Crystal & Space group & Functional & Result & measured \\
\hline
BS$_2$ (boron disulfide) & P2$_1$/c & r2SCAN+rVV10 shifted to the HSE06 gap & static index of refraction (electronic only) 2.17; ε$_∞$ 4.73; refractive index at 589 nm 2.28; long-wavelength birefringence 0.657; birefringence at a wavelength of 589 nm 0.763; constringence 14 & - \\
cesium lithium neptunium telluride (Cs$_2$Li$_2$NpTe$_4$) & C2/m & r2SCAN+rVV10 shifted to the HSE06 gap & static index of refraction (electronic only) 2.46; ε$_∞$ 6.03; refractive index at 589 nm 2.46; long-wavelength birefringence 0.181; birefringence at a wavelength of 589 nm 0.385; direct-transition absorption onset at α = 1 × 10⁴ cm⁻¹ 1.60 eV & - \\
lithium titanium chloride (Li$_2$TiCl$_6$) & R-3 & r2SCAN+rVV10 shifted to the HSE06 gap & static index of refraction (electronic only) 1.98; ε$_∞$ 3.92; refractive index at 589 nm 2.08; long-wavelength birefringence 0.021; birefringence at a wavelength of 589 nm 0.020; constringence 12 & - \\
Er$_2$Cu(SO$_4$)$_2$(TeO$_3$)$_2$ & P-1 & r2SCAN shifted to the HSE06 gap & static index of refraction (electronic only) 1.78; ε$_∞$ 3.15; refractive index at 589 nm 1.80; long-wavelength birefringence 0.086; birefringence at a wavelength of 589 nm 0.094; constringence 57 & - \\
Pr$_2$NCl$_3$ & Ibam & r2SCAN shifted to the HSE06 gap & static index of refraction (electronic only) 2.04; ε$_∞$ 4.15; refractive index at 589 nm 2.10; long-wavelength birefringence 0.051; birefringence at a wavelength of 589 nm 0.061; constringence 25 & - \\
Na3AgCl4 & I4/mmm & r2SCAN shifted to the HSE06 gap & static index of refraction (electronic only) 1.69; ε$_∞$ 2.86; refractive index at 589 nm 1.72; long-wavelength birefringence 0.018; birefringence at a wavelength of 589 nm 0.022; constringence 40 & - \\
C$_{27}$H$_{34}$N$_6$RuSi$_3$ & R3 & r2SCAN+rVV10 shifted to the HSE06 gap & static index of refraction (electronic only) 1.79; ε$_∞$ 3.21; refractive index at 589 nm 1.85; long-wavelength birefringence 0.013; birefringence at a wavelength of 589 nm 0.017; constringence 18 & - \\
AgAsS$_2$ & C2/c & r2SCAN shifted to the HSE06 gap & static index of refraction (electronic only) 2.72; ε$_∞$ 7.40; refractive index at 589 nm 3.02; long-wavelength birefringence 0.130; birefringence at a wavelength of 589 nm 0.187; direct-transition absorption onset at α = 1 × 10⁴ cm⁻¹ 2.54 eV & AgAsS2 (smithite, C2/c): refractive index = 3.27 (at 589 nm, single value for biaxial crystal); AgAsS2 (trechmannite, R-3): size of the birefringence = 0.05 (at 589 nm) \\
Ga$_2$SbTe$_4$Cl$_7$ & P2$_1$/c & r2SCAN+rVV10 shifted to the HSE06 gap & static index of refraction (electronic only) 2.42; ε$_∞$ 5.87; refractive index at 589 nm 2.69; long-wavelength birefringence 0.273; birefringence at a wavelength of 589 nm 0.238; direct-transition absorption onset at α = 1 × 10⁴ cm⁻¹ 1.92 eV & - \\
AcFePoO$_6$ & P-31c & r2SCAN+U shifted to the HSE06 gap & static index of refraction (electronic only) 2.05; ε$_∞$ 4.20; refractive index at 589 nm 2.13; long-wavelength birefringence 0.082; birefringence at a wavelength of 589 nm 0.105; direct-transition absorption onset at α = 1 × 10⁴ cm⁻¹ 2.90 eV & - \\
ordered W$_{0.5}$Mo$_{0.5}$TeSe & P-6m2 & r2SCAN+rVV10 shifted to the HSE06 gap & static index of refraction (electronic only) 3.74; ε$_∞$ 14.0; refractive index at 589 nm 4.18; long-wavelength birefringence 0.788; birefringence at a wavelength of 589 nm 0.835; direct-transition absorption onset at α = 1 × 10⁴ cm⁻¹ 1.61 eV & - \\
C$_9$H$_{16}$B$_9$NO & P-1 & r2SCAN+rVV10 shifted to the HSE06 gap & static index of refraction (electronic only) 1.83; ε$_∞$ 3.37; refractive index at 589 nm 1.88; long-wavelength birefringence 0.248; birefringence at a wavelength of 589 nm 0.293; constringence 24 & - \\